First-principles data

* LaPdAu2 (Pmmn): DFT-r2SCAN field gradient Vzz (La) 9.67 ×10²¹ V/m², field gradient's asymmetry (La) 0.14, quadrupole coupling size (La) 48.2 MHz, highest NQR line (La) 10.3 MHz, field gradient Vzz (Pd) 17.8 ×10²¹ V/m², field gradient's asymmetry (Pd) 0.00